Computed values

- intermetallic SrAg4 (I4/mmm): HSE06 near-Fermi-level density of states (DOS, window half-width ≈ 0.4 eV) 0.303 states/eV per atom